Task: estimate the DFT (PBE) result for a neutral Cu vacancy in MgCuO2 (space group I41/amd) (32-atom cell, from the pure elements) (remark: doubtful: it includes the strain energy of another functional's geometry).
Answer: defect formation energy 0.32 eV

Q: What does DFT (r2SCAN) give for NbWSe₄ (niobium tungsten selenide) (space group P6̄m2, No. 187)?
A: The density of states within about 0.4 eV of the Fermi level is 0.377 states/eV per atom.